Relaxed structures from a DFT study of the reaction C2H5* → H* + C2H4(g) (β-hydride elimination; the group's β H atom goes to a surface Sb atom that is three or more bonds from its site) at two bonded surface atoms (Ga-C2H5 and bare Sb) on otherwise clean GaSb(110)

They can include metastable forms and reference structures, such as a clean host or a free molecule. Learned potentials proposed many of the starting structures, and made any amorphous part.

A slab (C2Ga30H17Sb30, net moment 1 μB), relaxed in r2SCAN+rVV10 with the first 24 atoms held:
79
Lattice="12.9505 0 0 0 12.2098 0 0 0 27.5" pbc="T T F"
H 2.158 3.586 6
H 6.475 3.586 6
H 10.792 3.586 6
H 2.158 9.691 6
H 6.475 9.691 6
H 10.792 9.691 6
H 0 0.906 6.122
H 4.317 0.906 6.122
H 8.634 0.906 6.122
H 0 7.011 6.122
H 4.317 7.011 6.122
H 8.634 7.011 6.122
Ga 0 0 7.404
Ga 4.317 0 7.404
Ga 8.634 0 7.404
Sb 2.158 4.579 7.404
Sb 6.475 4.579 7.404
Sb 10.792 4.579 7.404
Ga 0 6.105 7.404
Ga 4.317 6.105 7.404
Ga 8.634 6.105 7.404
Sb 2.158 10.684 7.404
Sb 6.475 10.684 7.404
Sb 10.792 10.684 7.404
Ga 2.157 2.981 9.523
Ga 6.475 2.981 9.523
Ga 10.792 2.98 9.527
Ga 2.164 9.083 9.524
Ga 6.469 9.083 9.524
Ga 10.792 9.083 9.522
Sb 0.001 1.446 9.572
Sb 4.317 1.449 9.572
Sb 8.632 1.447 9.572
Sb 4.316 7.547 9.58
Sb 0.001 7.558 9.573
Sb 8.632 7.558 9.573
Sb 2.161 4.497 11.694
Sb 6.472 4.497 11.695
Sb 10.792 4.498 11.704
Ga 0.004 6.034 11.717
Ga 4.316 6.038 11.735
Ga 8.629 6.034 11.717
Sb 2.165 10.581 11.713
Sb 6.468 10.581 11.713
Sb 10.791 10.588 11.707
Ga 0.003 12.123 11.71
Ga 4.317 12.134 11.715
Ga 8.629 12.124 11.71
Sb 0.016 1.498 13.823
Sb 4.317 1.509 13.834
Sb 8.615 1.5 13.824
Ga 10.791 3.016 13.926
Ga 2.165 3.069 13.95
Sb 4.315 7.478 13.919
Sb 0.012 7.583 13.863
Sb 8.619 7.583 13.863
Ga 2.209 9.089 13.941
Ga 6.422 9.089 13.94
Ga 10.791 9.112 13.937
Ga 6.466 3.073 13.954
Ga 0.016 5.562 15.545
Ga 8.618 5.562 15.547
Ga 0 11.706 15.494
Ga 4.317 11.712 15.505
Ga 8.634 11.706 15.493
Ga 4.32 5.991 16.139
Sb 2.199 4.343 16.241
Sb 6.437 4.341 16.249
Sb 10.793 4.29 16.264
Sb 2.157 10.426 16.256
Sb 6.477 10.426 16.255
Sb 10.792 10.424 16.26
H 3.382 7.745 17.706
H 5.14 7.832 17.682
C 4.294 7.141 17.762
H 3.516 5.65 19.146
H 5.271 5.765 19.137
C 4.351 6.35 19.062
H 4.312 7.008 19.935

A slab (Ga30H13Sb30, net moment 1 μB), relaxed in r2SCAN+rVV10 with the first 24 atoms held:
73
Lattice="12.9505 0 0 0 12.2098 0 0 0 27.5" pbc="T T F"
H 2.158 3.586 6
H 6.475 3.586 6
H 10.792 3.586 6
H 2.158 9.691 6
H 6.475 9.691 6
H 10.792 9.691 6
H 0 0.906 6.122
H 4.317 0.906 6.122
H 8.634 0.906 6.122
H 0 7.011 6.122
H 4.317 7.011 6.122
H 8.634 7.011 6.122
Ga 0 0 7.404
Ga 4.317 0 7.404
Ga 8.634 0 7.404
Sb 2.158 4.579 7.404
Sb 6.475 4.579 7.404
Sb 10.792 4.579 7.404
Ga 0 6.105 7.404
Ga 4.317 6.105 7.404
Ga 8.634 6.105 7.404
Sb 2.158 10.684 7.404
Sb 6.475 10.684 7.404
Sb 10.792 10.684 7.404
Ga 2.157 2.981 9.524
Ga 6.476 2.982 9.524
Ga 10.792 2.981 9.527
Ga 2.163 9.084 9.525
Ga 6.47 9.084 9.525
Ga 10.792 9.085 9.524
Sb 0 1.447 9.572
Sb 4.317 1.45 9.572
Sb 8.633 1.447 9.572
Sb 4.317 7.548 9.578
Sb 0.001 7.557 9.573
Sb 8.632 7.557 9.573
Sb 2.161 4.493 11.697
Sb 6.473 4.493 11.698
Sb 10.792 4.493 11.707
Ga 0.004 6.031 11.716
Ga 4.317 6.033 11.728
Ga 8.63 6.031 11.716
Sb 2.164 10.586 11.711
Sb 6.47 10.587 11.711
Sb 10.792 10.593 11.707
Ga 0.005 12.13 11.714
Ga 4.317 12.138 11.717
Ga 8.629 12.131 11.714
Sb 0.021 1.498 13.834
Sb 4.317 1.506 13.842
Sb 8.612 1.497 13.834
Ga 10.791 3.011 13.934
Sb 4.316 7.492 13.894
Sb 0.011 7.586 13.856
Sb 8.62 7.586 13.856
Ga 2.206 9.095 13.936
Ga 6.426 9.095 13.936
Ga 10.791 9.116 13.938
Ga 2.168 3.074 13.965
Ga 6.465 3.074 13.965
Ga 0.023 5.574 15.547
Ga 8.613 5.573 15.547
Ga 0.012 11.694 15.499
Ga 4.317 11.703 15.511
Ga 8.623 11.694 15.499
Ga 4.322 6.004 16.093
Sb 10.793 4.304 16.261
Sb 2.213 4.367 16.251
Sb 6.425 4.362 16.254
Sb 2.164 10.404 16.264
Sb 6.47 10.404 16.264
Sb 10.792 10.424 16.26
H 4.319 6.981 17.31

A slab (Ga30H13Sb30, net moment 1 μB), relaxed in r2SCAN+rVV10 with the first 24 atoms held:
73
Lattice="12.9505 0 0 0 12.2098 0 0 0 27.5" pbc="T T F"
H 2.158 3.586 6
H 6.475 3.586 6
H 10.792 3.586 6
H 2.158 9.691 6
H 6.475 9.691 6
H 10.792 9.691 6
H 0 0.906 6.122
H 4.317 0.906 6.122
H 8.634 0.906 6.122
H 0 7.011 6.122
H 4.317 7.011 6.122
H 8.634 7.011 6.122
Ga 0 0 7.404
Ga 4.317 0 7.404
Ga 8.634 0 7.404
Sb 2.158 4.579 7.404
Sb 6.475 4.579 7.404
Sb 10.792 4.579 7.404
Ga 0 6.105 7.404
Ga 4.317 6.105 7.404
Ga 8.634 6.105 7.404
Sb 2.158 10.684 7.404
Sb 6.475 10.684 7.404
Sb 10.792 10.684 7.404
Ga 2.15 2.975 9.52
Ga 6.479 2.971 9.516
Ga 10.793 2.972 9.516
Ga 2.16 9.065 9.501
Ga 6.476 9.074 9.52
Ga 10.793 9.079 9.522
Sb 8.634 1.444 9.578
Sb 12.948 1.446 9.577
Sb 4.315 1.453 9.57
Sb 4.319 7.544 9.581
Sb 12.949 7.547 9.58
Sb 8.636 7.554 9.573
Sb 2.152 4.468 11.72
Sb 6.488 4.478 11.702
Sb 10.784 4.475 11.706
Ga 4.318 5.994 11.709
Ga 8.636 6.023 11.707
Ga 12.943 6.007 11.715
Sb 2.152 10.593 11.666
Sb 6.481 10.581 11.711
Sb 10.794 10.586 11.71
Ga 4.323 12.109 11.688
Ga 8.638 12.118 11.713
Ga 12.941 12.127 11.72
Sb 4.326 1.49 13.812
Ga 2.151 9.048 13.817
Sb 8.652 1.439 13.874
Sb 12.937 1.396 13.895
Ga 2.108 2.975 13.938
Ga 6.505 3 13.919
Ga 10.824 2.984 13.916
Sb 4.327 7.549 13.861
Sb 8.653 7.574 13.857
Sb 12.916 7.57 13.865
Ga 6.481 9.097 13.931
Ga 10.789 9.173 13.968
Ga 4.313 5.535 15.528
Ga 8.639 5.558 15.521
Ga 12.946 5.552 15.533
Ga 4.487 11.748 15.517
Ga 8.657 11.653 15.58
Sb 2.078 10.745 15.881
Ga 12.708 12.187 16.148
Sb 2.152 4.255 16.286
Sb 6.482 4.261 16.276
Sb 10.79 4.254 16.273
Sb 6.503 10.34 16.318
Sb 10.776 10.347 16.351
H 2.305 9.648 17.169

A slab (Ga30H13Sb30, net moment 1 μB), relaxed in r2SCAN+rVV10 with the first 24 atoms held:
73
Lattice="12.9505 0 0 0 12.2098 0 0 0 27.5" pbc="T T F"
H 2.158 3.586 6
H 6.475 3.586 6
H 10.792 3.586 6
H 2.158 9.691 6
H 6.475 9.691 6
H 10.792 9.691 6
H 0 0.906 6.122
H 4.317 0.906 6.122
H 8.634 0.906 6.122
H 0 7.011 6.122
H 4.317 7.011 6.122
H 8.634 7.011 6.122
Ga 0 0 7.404
Ga 4.317 0 7.404
Ga 8.634 0 7.404
Sb 2.158 4.579 7.404
Sb 6.475 4.579 7.404
Sb 10.792 4.579 7.404
Ga 0 6.105 7.404
Ga 4.317 6.105 7.404
Ga 8.634 6.105 7.404
Sb 2.158 10.684 7.404
Sb 6.475 10.684 7.404
Sb 10.792 10.684 7.404
Ga 2.156 2.98 9.531
Ga 6.484 2.981 9.527
Ga 10.786 2.976 9.523
Ga 2.165 9.059 9.49
Ga 6.466 9.074 9.515
Ga 10.794 9.064 9.511
Sb 8.634 1.441 9.58
Sb 4.32 1.458 9.571
Sb 12.948 1.45 9.573
Sb 0.002 7.541 9.584
Sb 4.318 7.54 9.579
Sb 8.63 7.555 9.575
Sb 2.167 4.477 11.73
Sb 6.482 4.492 11.711
Sb 10.777 4.485 11.71
Ga -0.001 6 11.721
Ga 4.323 6.022 11.733
Ga 8.629 6.035 11.716
Sb 2.165 10.588 11.656
Sb 6.473 10.574 11.713
Sb 10.785 10.56 11.707
Ga 4.328 12.123 11.697
Ga 8.634 12.103 11.708
Ga 12.938 12.092 11.683
Sb 0.002 1.499 13.788
Sb 4.338 1.543 13.805
Sb 8.613 1.454 13.845
Ga 2.207 8.978 13.758
Ga 10.768 3.003 13.927
Sb 4.337 7.453 13.939
Sb 8.616 7.547 13.898
Sb 12.947 7.528 13.893
Ga 6.426 9.069 13.916
Ga 10.79 9.073 13.925
Ga 2.162 3.081 14.016
Ga 6.5 3.094 13.978
Ga 8.629 11.674 15.532
Ga 4.569 11.82 15.513
Ga 12.704 11.792 15.503
Ga 0.03 5.51 15.592
Ga 8.601 5.523 15.589
Sb 2.166 10.709 15.823
Ga 4.316 5.896 16.113
Sb 10.788 4.244 16.283
Sb 6.441 4.276 16.338
Sb 6.512 10.324 16.318
Sb 10.746 10.324 16.325
Sb 2.192 4.277 16.362
H 2.176 9.639 17.147
